Formula & Case & Functional & Remark & Initial-state part of the C 1s shift (relative to C bonded to H, C and N in gaseous IMe, after adding the adsorbate-free surface's work function) [eV] \\
\hline
bare (100) face of TiN & C atom (bonded to H, C and N; one of 2 alike) of intact adsorbed 1,3-dimethylimidazol-2-ylidene, adsorbate coverage of 0.86 per nm² & r2SCAN ΔSCF on r2SCAN+rVV10 geometries & not checked against measurements & 1.16 \\